| compound | symmetry | method | remark | heat of formation [eV atom⁻¹] | observed |
|---|---|---|---|---|---|
| Fe2CoPd3 | P2/m | DFT (LDA) | - | 0.0 | - |
| UNiSb | P6_3/mmc | MACE-MPA-0 (machine-learned potential) | - | -0.3 | - |
| Sc3ZrAu2 | P4/mmm | DFT-PBEsol | - | -0.6 | - |
| Yb2H3Br | P-3m1 | DFT-r2SCAN | - | -1.3 | - |
| La3RuSn | Pm-3m | DFT-r2SCAN | - | -0.6 | - |
| Rb2KHg3Bi2 | R-3m | DFT-r2SCAN | - | -0.2 | - |
| TaWHf2C4 | C2/m | PET-OMat-S (machine-learned potential) | - | -0.7 | - |
| Cd4Pd2GaAl | P-6m2 | mBEEF | doubtful: it includes the strain energy of another functional's geometry | -0.4 | - |
| ScHf2As | Cmcm | OFR2 | - | -0.7 | - |
| P4S3 | R-3m | rev-vdW-DF2 | - | 0.0 | P4S3 (Pnma): formation enthalpy -37 kcal/mol (298 K) |
| Nb3Ru2Mo2 | R-3m | PET-OMat-S (machine-learned potential) | - | 0.0 | - |
| InAlTe2 | R3m | DFT-PBEsol | - | -0.3 | - |